{"compound": "fluorine interstitial in a-InGaZnO4", "system": "at a site where it rests at charge -1 as a fluoride ion, with F bonded to Ga at 2.06 Å, Ga at 2.23 Å, In at 2.24 Å, In at 2.61 Å, Fermi level at the conduction band minimum, against ½F2", "method": "DFT-r2SCAN", "remark": "a learned potential made the glass; not checked against measurements; one site in one model", "formation energy at charge -1 [eV]": -2.86}
{"compound": "Cu2O(100) with 5.6 bridging OH per nm² (a model of copper's native oxide)", "system": "reaction O-H* + CoCp(CO)2 → O-Co(CO)2* + CpH (CoCp(CO)2 = dicarbonyl(cyclopentadienyl)cobalt), 1.43 nm² cell", "method": "HSE06-D3(BJ)//r2SCAN+rVV10", "remark": "not checked against measurements; a structure isn't fully relaxed", "reaction energy to the fully separated products, referenced to the separated reactants [eV]": 1.27, "energy of desorption of the volatile product [eV]": 0.56}
{"compound": "amorphous HfO2 bearing 6.7 OH groups per square nanometer", "system": "Hf atom (in C6H18HfN3; bonded to 3 N, and to 2 O of the surface) of the adsorbed product of the step O-H* + Hf(NMe2)4 → O-Hf(NMe2)3* + HNMe2, surface concentration Γ = 0.84 nm⁻²", "method": "HSE06 ΔSCF on r2SCAN+rVV10 geometries", "remark": "not checked against measurements; one small patch, and a learned potential made the glass; the product may have lower forms; less sure for a transition metal in a compound", "Hf 4f7/2 chemical shift ΔE_B relative to Hf with 4 N nearest neighbours in Hf(NMe2)4 vapour [eV]": -0.21}
{"compound": "neutral Si atom interacting with a neutral Xe atom in vacuum", "system": "pair potential normalized to the Coulomb repulsion of the bare nuclei, lowest electronic state obtained", "method": "scalar-relativistic r2SCAN", "remark": "not checked against measurements", "screening function Φ(R = 1.2 Å)": 0.00802, "screening function Φ(R = 1.3 Å)": 0.00615, "screening function Φ(R = 1.4 Å)": 0.00465, "screening function Φ(R = 1.5 Å)": 0.00346, "screening function Φ(R = 1.6 Å)": 0.00254, "screening function Φ(R = 1.8 Å)": 0.00132}
{"compound": "gaseous RhH2Cl⁺", "system": "doublet, rearranged, cation of: chlorodihydridorhodium", "method": "ωB97M-V//ωB97X-D3(BJ)", "remark": "a ground state's spin is unsure", "quartet–doublet electronic energy gap (E_Q − E_D) [eV]": 0.11}
{"compound": "Al3Sc", "space_group": "Pm-3m", "system": "H trapped at a vacancy of Sc, H next to 4 Al and 1 Sc, including the vacancy's formation, H taken from H2 gas, removed Sc referred to the pure element", "method": "PBEsol on rescaled r2SCAN geometries", "remark": "not checked against measurements", "solution energy without ZPE correction [eV]": 2.85, "impurity solution energy after r2SCAN zero-point correction [eV]": 2.85}
{"compound": "4H-SiC", "space_group": "P63mc", "system": "B on Si's site, 4H polytype, charge 0, spin 1/2, on the hexagonal site of Si, about Cs symmetry, nucleus: C with 4 Si at 1.89 Å, 2.96 Å from the atom with the most spin, mean of 2 alike", "method": "DFT-HSE06", "smallest-magnitude principal value of the ¹³C hyperfine tensor [MHz]": 7.11, "principal ¹³C hyperfine coupling constant of intermediate magnitude [MHz]": 7.36, "¹³C hyperfine principal value A_zz (largest in magnitude) [MHz]": 23.5, "part of the ¹³C hyperfine constant a_iso due to core-electron spin polarization [MHz]": -5.82}
{"compound": "formation of SiH2* and hfac* from SiH2OC(CF3)(CHC(CF3)(O))* on the (111) facet of Cu", "system": "hfac: hexafluoroacetylacetonate", "method": "harmonic transition-state theory on rev-vdW-DF2", "remark": "this method missed its lab check on barriers", "log10 of the forward rate coefficient in s⁻¹ at 200 °C": 6.4, "log10 of the forward rate coefficient in s⁻¹ at 300 °C": 7.5, "log10 of the forward rate coefficient in s⁻¹ at 400 °C": 8.3, "log10 of the reverse reaction rate per site in s⁻¹ at unit coverages and 300 °C": 11.9}
{"compound": "Cl⁻ production by DEA to gas-phase VCl3(NCO) with VCl2(NCO) as the neutral fragment", "method": "B2GP-PLYP-D3(BJ)//ωB97X-D3(BJ)", "remark": "not checked against measurements; an electronic state is unsure", "thermochemical reaction threshold ΔE(0 K) [eV]": -0.07}
{"compound": "beta-silicon nitride", "system": "oxygen–oxygen complex (O_i–O_i), charge -1, spin 1/2, about C1 symmetry, nucleus: Si with 4 N at 1.72 to 1.75 Å, 2.65 Å from the atom with the most spin", "method": "PBEsol on HSE06 geometries", "Voronoi atomic spin population ρ [electrons]": 0.017}
{"compound": "one Ta atom on free-standing monolayer 1H-NbS2 with two S vacancies, one in each face and as close as they can be", "system": "where it lands", "method": "rev-vdW-DF2", "Ta Bader charge [e]": 0.65, "Hirshfeld moment on Ta [μ_B]": 0.00, "total magnetic moment [μ_B]": 0, "nearest-neighbour Ta–S distance [Å]": 2.42, "nearest-neighbour Ta–Nb distance [Å]": 2.52}
{"compound": "indium arsenide", "space_group": "#216", "system": "interstitial copper at an intrinsic stacking fault on the (111) plane, net charge +1, measured from its minimum-energy bulk position on whichever side of the polar fault is lower in energy", "method": "PBEsol on rescaled r2SCAN geometries (VASP)", "remark": "not checked against measurements; uncertain by about 0.005 eV from the potential step across the fault", "site energy at 0.3 Å from the fault center toward the anion face, next to 3 As [eV]": -0.015}
{"compound": "gas-phase reaction BBr3(OMe2) → BBr3 + Me2O", "method": "a collision-limit estimate on r2SCAN-D4//PBE0-D3(BJ)", "remark": "not checked against measurements; at the collision or kT/h limit", "maximum possible log10 k∞ at 200 °C, k∞ in s⁻¹": 13.0, "maximum possible log10 k∞ at 300 °C, k∞ in s⁻¹": 13.1}
{"compound": "N-doped 3C-SiC (F-43m) with 3.12% of the C sites substituted (1.5×10²¹ cm⁻³)", "system": "without spin-orbit coupling, periodic arrangement of neutral dopant atoms, undoped bulk r2SCAN cell dimensions", "method": "TASK on r2SCAN geometries", "remark": "not checked against measurements", "free-electron-to-donor ratio n/N_D": 1}
{"compound": "gaseous Mo(CO)(CNMe)⁻", "system": "doublet, anion of: carbonyl(methyl isocyanide)molybdenum", "method": "ωB97X-D3(BJ)", "centre-to-ligand Mo–C distance [Å]": 1.852, "∠C–Mo–C [deg]": 86}
{"compound": "wurtzite BeO", "space_group": "P63mc", "system": "C on Be's site, charge +2", "method": "DFT-HSE06", "separation between the carbon atom and each of its 4 nearest oxygen atoms [Å]": 1.42, "stretching force constant between carbon and each of its 4 nearest oxygen atoms [eV/Å²]": 10.9}
{"compound": "monoclinic gallium oxide", "system": "nitrogen–tin complex (N_O–Sn_Ga), net charge 0, O and Ga sites with O–Ga bond lengths of 1.87–2.07 Å (×4) and 1.94–2.07 Å (×6) respectively", "method": "DFT-r2SCAN", "remark": "such values missed their lab check", "initial-state O 1s BE shift vs. pristine bulk (one atom at 2.2 Å from the defect center, lower-valued of 2 distinct environments there) [eV]": -0.02, "initial-state chemical shift of the oxygen 1s binding energy, referenced to the perfect lattice, for the atom with the higher value of 2 distinct kinds lying 2.2 Å from the centre of the defect [eV]": 0.10, "O 1s E_B(defective) − E_B(pristine) in the initial-state picture for an atom 2.4 Å from the defect centre [eV]": 0.26, "O 1s E_B(defective) − E_B(pristine) in the initial-state picture for an atom 2.5 Å from the defect centre [eV]": 0.27, "O 1s XPS BE shift vs. pristine bulk in the initial-state approximation (single atom 3.1 Å from the defect centre, 4th highest in value of 4 environments at this distance) [eV]": -0.32, "O 1s binding-energy shift from the defect-free crystal in the initial-state approximation (average of 2 atoms 3.1 Å from the defect center, 3rd highest shift of 4 distinct groups at that distance) [eV]": -0.09}
{"compound": "polar Pca2₁ HfO2 containing Mg on 9.38% of cation sites together with compensating O-site vacancies on 4.69% of O sites", "system": "at zero stress, single quasirandom Hf29Mg3O61 supercell without domain walls, tensor axes: 1 long axis, 3 along P (P = 0 in fluorite)", "method": "DFT-HSE06", "remark": "not checked against measurements", "31 component of the piezoelectric stress tensor e [C/m2]": -0.28, "32 component of the piezoelectric stress tensor e [C/m2]": -0.79, "15 component of the piezoelectric stress tensor e [C/m2]": 0.12, "24 component of the piezoelectric stress tensor e [C/m2]": 0.82}
{"compound": "gas-phase reaction In(vinyl)Cl2 → InHCl2 + C2H2", "method": "transition-state theory on r2SCAN-D4//PBE0-D3(BJ)", "remark": "not checked against measurements", "log10 of the high-pressure-limit unimolecular rate constant k∞ in s⁻¹ at 200 °C": -14.5, "log10 of the high-pressure-limit unimolecular rate constant k∞ in s⁻¹ at 300 °C": -9.6, "log10 of the high-pressure-limit unimolecular rate constant k∞ in s⁻¹ at 400 °C": -6.1}
{"compound": "wurtzite aluminum nitride", "space_group": "#186", "system": "gallium incorporated on the aluminum sublattice (Ga_Al), defect charge q = 0, n_def = 1 × 10^20 cm^-3, orientation-averaged", "method": "r2SCAN + T-matrix and Boltzmann transport", "remark": "this method missed its lab check", "phononic thermal conductivity k_ph at 200 K [W m-1 K-1]": 286, "phononic thermal conductivity k_ph at 400 K [W m-1 K-1]": 138, "phononic thermal conductivity k_ph at 600 K [W m-1 K-1]": 94.0}
{"compound": "polar orthorhombic (Pca21) Hf0.5Zr0.5O2 with Lu on 6.25% of the cation sites and compensating vacancies on 1.56% of the O sites", "system": "(111) film at +2% biaxial strain, one quasi-random Hf15Zr15Lu2O63 cell, single domain, axis 1 the long one and 3 along the polarization as counted from fluorite", "method": "r2SCAN+rVV10", "clamped-ion piezoelectric constant e33 [C/m2]": 0.58, "piezoelectric tensor component e33, internal-displacement contribution [C/m2]": -1.79, "C33 at fixed internal atomic coordinates [GPa]": 415}
{"compound": "Pd2Si", "space_group": "P-62m", "system": "F migration by the interstitial mechanism, in the fastest direction, along [001]", "method": "r2SCAN+rVV10 + harmonic transition-state theory on rescaled r2SCAN geometries and vibrations", "remark": "not checked against measurements", "log10 diffusivity (m²/s, T = 100 °C)": -25.0, "log10 diffusivity (m²/s, T = 400 °C)": -16.7, "log10 diffusivity (m²/s, T = 800 °C)": -12.8, "activation energy for diffusion from the Arrhenius slope at 400 °C [eV]": 1.38, "log10 of the diffusion pre-exponential factor D_0 (m²/s) at 400 °C": -6.3}
{"compound": "electron-impact cracking of ZrH3Cl gas to ZrH2Cl⁺ + H + 2e⁻", "method": "r2SCAN-D4//ωB97X-D3(BJ)", "remark": "not checked against measurements", "thermochemical reaction threshold ΔE(0 K) [eV]": 10.46}
{"compound": "B4C", "space_group": "Cm", "system": "interstitial Mo", "method": "r2SCAN with HSE06 band edges", "remark": "a lower state may be missing; a charge may not be stable", "zero-phonon line (ZPL) for electron capture at q = +1 [eV]": 2.24, "Franck-Condon shift d_FC for capture of an electron by a center of charge +1 [eV]": 0.15, "average phonon energy for electron capture in charge state +1 [meV]": 86, "lower bound on the Huang–Rhys factor S for electron capture in charge state +1": 1.8, "classical ΔE_b for nonradiative electron capture at charge +1 [eV]": 7.25, "luminescence band width at 300 K for capture of an electron by the defect with charge +1 [eV]": 0.28}
{"compound": "zinc orthostannate", "space_group": "#91", "system": "lanthanum incorporated on the zinc sublattice (La_Zn), substituting at Wyckoff site 4c with 4 O around it at a mean 1.99 Å, best-case growth environment for doping, La at -5.63 eV and Zn at -0.48 eV versus their elemental reservoirs", "method": "r2SCAN with HSE06 band edges + a hydrogenic model with r2SCAN's band mass", "remark": "not converged with the cell's size; not checked against measurements", "defect formation energy of the 0 charge state for E_F at the valence band edge [eV]": 1.81}
{"compound": "gaseous Co(CO)3(NO)", "system": "name: tricarbonyl(nitrosyl)cobalt", "method": "ωB97M-V//ωB97X-D3(BJ)", "remark": "spin-contaminated", "cation relaxation energy (E_relaxed − E_neutral geometry) [eV]": -0.65, "ΔE_relax (anion, neutral geometry → anion geometry) [eV]": -0.51}
{"compound": "monoclinic HfO2(001) between TiN(111) electrodes", "system": "Ti atom (bonded to 3 N at 2.04 to 2.07 Å and 1 Hf at 2.87 Å; in the electrode's outer plane) in a stack", "method": "r2SCAN ΔSCF", "remark": "atoms' shifts narrowly missed their lab check; one small model of the interface", "Ti 2p3/2 XPS peak position in binding energy (E_F = 0, calibrated to one measured peak) [eV]": 454.09, "Ti 2p core-level shift relative to the mean binding energy inside the electrode [eV]": -1.11}
{"compound": "a-In-Ga-Zn-O (In:Ga:Zn = 1:1:4) containing an F_i defect", "system": "fluoride site at q = -1, bond lengths F–Zn 2.06 and 2.48 Å, F–In 2.16 Å, E_F at the CBM, referenced to ½F2", "method": "DD-PBE0", "remark": "a learned potential made the glass; not checked against measurements; one site in one model", "formation energy at charge -1 [eV]": -3.84}
{"compound": "an isolated pair of neutral Ga and Hg atoms", "system": "lowest electronic state found, the interaction energy over the bare nuclei's repulsion", "method": "scalar-relativistic r2SCAN", "remark": "not checked against measurements", "screening function Φ(R = 2.4 Å)": -1.12e-05, "screening function Φ(R = 2.6 Å)": -2.5e-05}
{"compound": "aqueous conversion of [Si(C6H6O7)(OH)3]⁻ (trigonal bipyramidal, singlet, ligand bound by 1 alcohol O and 1 carboxyl O, protonated at carboxyl O ×2) to [Si(C6H5O7)(OH)2]⁻ (square pyramidal, singlet, ligand bound by 1 alcohol O and 2 carboxyl O, protonated at carboxyl O)", "system": "balanced by liquid water; ligand, in any protonation state: citrate", "method": "LC-ωPBE-D3(BJ)/SMD//B3LYP-D4 with no outer waters", "remark": "not checked against measurements", "Gibbs energy change under standard-state conditions at 25 °C [kJ/mol]": 7.3}
{"compound": "originally adsorbate-free amorphous Al2O3 following an uptake of 2.7 HF per nm²", "system": "1.11 nm^2 surface supercell", "method": "r2SCAN+rVV10", "remark": "a rebuilt layer, which a real surface needn't reach; from a provisional projection; one patch of a glass that a learned potential made", "mean H-O ICOHP for added H bonded to 1 O [eV]": -9.28, "ICOBI-derived mean bond order of H–O bonds formed by added H having 1 O in the first coordination shell": 0.79}
{"compound": "single N_Ru defect in the first atomic layer of Al/Ru-terminated RuAl(110)", "system": "N moves off-site on relaxation", "method": "r2SCAN+rVV10 on rescaled rev-vdW-DF2 geometries", "remark": "the same calculation in rev-vdW-DF2 missed its lab check on pure metals; the slab may have a lower magnetic state", "substitutional impurity formation energy (μ_N set by gaseous NH3 minus 3/2 H2, μ_Ru by bulk solid Ru) [eV]": 1.19, "solute segregation energy (zero at the corresponding site 4.2 Å deep, negative where this site is more stable) [eV]": -1.75}